DFT results

Q: What does DFT (PBEsol) give for the point defect Te_S (4-fold site) in CuCrS2 (copper chromium disulfide) (R3m) (1 in 14)?
A: The lattice constant a is 3.489 Å, the lattice constant c is 18.35 Å, the mean distance from the doped site to its 4 nearest neighbours is 2.523 Å and the change in volume per atom is 2.818 %.

Task: estimate the PBE+D3(BJ) result for In3GaSe4 (Pm).
Answer: lattice constant a 6.868 Å, lattice constant b 3.957 Å, lattice constant c 16.42 Å, density 5.434 g/cm³, mean distance to the nearest neighbour 2.587 Å and β of the conventional cell 90.08 °

Task: estimate the DFT (PBE) result for Nb5Sb4 (I4/m).
Answer: lattice constant a 10.41 Å, lattice constant c 3.579 Å, density 8.152 g/cm³, mean distance to the nearest neighbour 2.832 Å and shortest distance between two atoms 2.816 Å
As measured, it has a = 10.314, c = 3.557 Å (Ti5Te4 type) and a density of 8.17 g/cm³.

Task: estimate the DFT (r2SCAN) result for Pb3SnSeTe3 (P4/mmm).
Answer: lattice constant a 4.537 Å and lattice constant c 12.81 Å